Computed values

We ran a test of r²SCAN's magnetic order (no splitting calculated) on In2IrO6 [P4_2/mnm, #136] (remark: not an altermagnet) and found that its average altermagnetic spin splitting (HSE06) is 0.000 eV. We ran hybrid DFT (HSE06) on BeMoO4 [I-4] and found that its calculated bandgap energy is 5.55 eV. When Cu4VO4 [Immm] is calculated with hybrid DFT (HSE06), the atomic volume is 11.9 A^3/atom. When ScSn2Bi3 [P3m1, #156] is calculated with r²SCAN+rVV10, the DOS at EF is 0.17 per eV per atom. We ran r²SCAN+rVV10 on CuMnOSe [P2_1/c, #14] and found that its heat of formation is -1.00 eV per atom. When Co2Ni3In [Cm] is calculated with DFT (r2SCAN), the atomic volume is 12.7 A^3/atom. When Co2GeAs [P-6m2, #187] (double counting: fixed, bands: pbesol, kelvin: 600) is calculated with PBEsol+DMFT at 600 K with a fixed double counting, paramagnetic, the DMFT spectral gap in the paramagnetic state is 0.0 eV, the DMFT mass renormalization is 1.40, the Sommerfeld coefficient γ per formula unit from DMFT is 13.1 mJ/(mol K²), the DMFT local moment m_loc on long timescales is 0.20 μB and the largest unscreened (instantaneous) local moment along one axis within DMFT is 1.40 μB. We ran r²SCAN+U on CuPdO2 [Pmna, #53] and found that its bulk modulus K is 173 GPa.